HgSc4As4Se (R3m) was studied in r2SCAN meta-GGA, where its energy of formation equals -0.96 eV per atom.

Within rVV10, NdOI (P4/nmm, #129) (remark: doubtful) is found to have an energy of formation of -2.97 eV per atom.